Simulation summary

1. Al₂H₂OS₃, two-dimensional structure: r2SCAN+D3(BJ)-ATM (remark: doubtful: the cell and its end members may not have kept one structure) energy of mixing from HAlO2 and HAlS2 as such sheets 127.2 meV/atom
2. Al₂H₂O₃S, two-dimensional structure: r2SCAN+D3(BJ)-ATM (remark: doubtful: the cell and its end members may not have kept one structure) energy of mixing from HAlO2 and HAlS2 as such sheets 25.27 meV/atom